When a neutral missing silicon atom (site 3 of 11) in monoclinic Ge3Si11 (space group Cm, No. 8) (Si-rich limit, 28-atom supercell) is calculated with DFT (PBEsol), the E_form is 2.92 eV.

We ran DFT-LDA on a neutral missing tin atom in orthorhombic SnSr2O4 (space group Pbam, No. 55) (relative to the pure elements, supercell of 28 atoms) (remark: doubtful: it includes the strain energy of another functional's geometry) and found that its E_form is 11.37 eV.

When a neutral Ca vacancy in SrCaPt (space group F-43m) (48-atom cell, from the pure elements) is calculated with DFT-LDA (remark: doubtful: it includes the strain energy of another functional's geometry), the E_form is 1.26 eV.

When a neutral magnesium-on-tin antisite in rhombohedral SnAg3Mg4 (space group R-3m, No. 166) (relative to the pure elements, supercell of 32 atoms) is calculated with r2SCAN+D3(BJ) (remark: doubtful: it includes the strain energy of another functional's geometry), the E_form is 0.31 eV.

We ran hybrid DFT (HSE06) on a neutral missing palladium atom (site 3 of 7) in orthorhombic BiCuPd14 (space group Amm2, No. 38) (relative to the pure elements, supercell of 32 atoms) (remark: doubtful: it includes the strain energy of another functional's geometry) and found that its E_form is 1.16 eV.

We ran DFT-LDA on a neutral Sc vacancy in ScSnO2 (space group R-3m) (28-atom cell, from the pure elements) (remark: doubtful: it includes the strain energy of another functional's geometry) and found that its E_form is 9.59 eV.

When a neutral tin interstitial in tetragonal Sn2InMg9 (space group P4/mmm, No. 123) (relative to the pure elements, supercell of 24 atoms) is calculated with AM05 (remark: doubtful: it includes the strain energy of another functional's geometry), the E_form is 2.51 eV.

When a neutral Se-on-S antisite in Cs4SSe (space group R-3m) (24-atom cell, from the pure elements) is calculated with DFT-LDA (remark: doubtful: it includes the strain energy of another functional's geometry), the E_form is -0.03 eV.

We ran hybrid DFT (HSE06) on a neutral missing antimony atom in cubic Au4SrSb (space group F-43m, No. 216) (relative to the pure elements, supercell of 24 atoms) (remark: doubtful: it includes the strain energy of another functional's geometry) and found that its E_form is 0.20 eV.

When a neutral missing carbon atom (site 3 of 3) in trigonal NbTa2C3 (space group P-3m1, No. 164) (relative to the pure elements, supercell of 48 atoms) is calculated with optB88-vdW (remark: doubtful: it includes the strain energy of another functional's geometry), the E_form is 0.76 eV.

When a neutral tungsten-on-selenium antisite (site 3 of 3) in monoclinic VW3S5Se3 (space group Pm, No. 6) (relative to the pure elements, supercell of 24 atoms) is calculated with optPBE-vdW (remark: doubtful: it includes the strain energy of another functional's geometry), the E_form is 3.82 eV.

We ran DFT (r2SCAN) on a neutral missing oxygen atom (site 3 of 4) in monoclinic V2Mg2O7 (space group C2/c, No. 15) (relative to the pure elements, supercell of 44 atoms) and found that its E_form is 5.77 eV.

When a neutral interstitial lithium atom in tetragonal Al2Ga3N2P3 (space group I-4m2, No. 119) (relative to the pure elements, supercell of 50 atoms) is calculated with OFR2 (remark: doubtful: it includes the strain energy of another functional's geometry), the E_form is -0.41 eV.

When a neutral gallium-on-selenium antisite in tetragonal GaCu2BaSe4 (space group I-42m, No. 121) (relative to the pure elements, supercell of 32 atoms) is calculated with DFT (r2SCAN), the E_form is 1.84 eV.

When a neutral missing palladium atom in monoclinic AlAu3Pd (space group C2/m, No. 12) (relative to the pure elements, supercell of 30 atoms) is calculated with DFT (PBEsol), the E_form is 1.48 eV.

We ran hybrid DFT (HSE06) on a neutral hydrogen interstitial in cubic K3TeH (space group Pm-3m, No. 221) (relative to the pure elements, supercell of 40 atoms) (remark: doubtful: it includes the strain energy of another functional's geometry) and found that its E_form is 2.13 eV.

We ran DFT-LDA on a neutral missing niobium atom in tetragonal CoRhNb2 (space group P4/mmm, No. 123) (relative to the pure elements, supercell of 32 atoms) (remark: doubtful: it includes the strain energy of another functional's geometry) and found that its E_form is 2.63 eV.

When a neutral aluminum-on-zirconium antisite in tetragonal AlCo2Zr2 (space group P4/mbm, No. 127) (relative to the pure elements, supercell of 30 atoms) is calculated with DFT (r2SCAN), the E_form is 0.78 eV.

When a neutral scandium-on-copper antisite in cubic GaCuHfSc (space group F-43m, No. 216) (relative to the pure elements, supercell of 32 atoms) is calculated with DFT (r2SCAN), the E_form is 0.76 eV.

We ran PET-OMat-S (machine-learned potential) on a neutral missing silicon atom in tetragonal In2AuBaSi (space group I4mm, No. 107) (relative to the pure elements, supercell of 25 atoms) and found that its E_form is 0.85 eV.

We ran MACE-MPA-0 (machine-learned potential) on a neutral lanthanum-on-calcium antisite in tetragonal ZnLa2Ca (space group P4mm, No. 99) (relative to the pure elements, supercell of 32 atoms) and found that its E_form is -0.12 eV.

When a neutral Zr vacancy (site 2 of 3) in Zr3Nb4N7 (space group Cm) (42-atom cell, from the pure elements) is calculated with DFT (r2SCAN), the E_form is 2.33 eV.

When a neutral missing platinum atom (4-fold site) in tetragonal Sn4Pt3RhCa2 (space group P-4m2, No. 115) (relative to the pure elements, supercell of 30 atoms) is calculated with DFT (PBEsol), the E_form is 1.21 eV.

We ran vdW-DF2 on a neutral missing nitrogen atom (site 1 of 3) in monoclinic Al3In2Sc3N8 (space group P2/m, No. 10) (relative to the pure elements, supercell of 32 atoms) (remark: doubtful: it includes the strain energy of another functional's geometry) and found that its E_form is 4.42 eV.

When a neutral hydrogen interstitial in monoclinic HCrO2 (space group Cc, No. 9) (relative to the pure elements, supercell of 32 atoms) is calculated with MS-PBEl (remark: doubtful: it includes the strain energy of another functional's geometry), the E_form is 2.60 eV.

When a neutral missing hafnium atom (site 2 of 2) in rhombohedral InHf4Te8 (space group R-3m, No. 166) (relative to the pure elements, supercell of 26 atoms) is calculated with optB86b-vdW (remark: doubtful: it includes the strain energy of another functional's geometry), the E_form is 3.70 eV.

We ran hybrid DFT (HSE06) on a neutral missing chlorine atom (3-fold site) in tetragonal W2K4OCl10 (space group I4/mmm, No. 139) (relative to the pure elements, supercell of 34 atoms) (remark: doubtful: it includes the strain energy of another functional's geometry) and found that its E_form is 2.46 eV.

When a neutral missing platinum atom (4-fold site) in tetragonal NiPt3Ca2Si4 (space group P-4m2, No. 115) (relative to the pure elements, supercell of 30 atoms) is calculated with MACE-MPA-0 (machine-learned potential), the E_form is 2.43 eV.

We ran DFT (r2SCAN) on a neutral Sc-on-Al antisite in Sc2IrAl (space group P4/mmm) (32-atom cell, from the pure elements) and found that its E_form is 1.63 eV.

We ran r2SCAN+D3(BJ) on a neutral missing indium atom in hexagonal In2PtHf6 (space group P-62m, No. 189) (relative to the pure elements, supercell of 27 atoms) and found that its E_form is 3.01 eV.

When a neutral missing hafnium atom (site 3 of 3) in monoclinic ZrHf3S6Se2 (space group Pm, No. 6) (relative to the pure elements, supercell of 24 atoms) is calculated with r2SCAN+D3(BJ), the E_form is 7.33 eV.

When a neutral interstitial hydrogen atom in tetragonal AlRh6V (space group P4/mmm, No. 123) (relative to the pure elements, supercell of 32 atoms) is calculated with DFT (r2SCAN), the E_form is 0.00 eV.